Simulation summary

* trigonal NbSnS2Se2 [#164], indium at the tin position, site fraction 1/4: LDA near-Fermi-level density of states (DOS, window half-width ≈ 0.4 eV) 0.426 states/eV per atom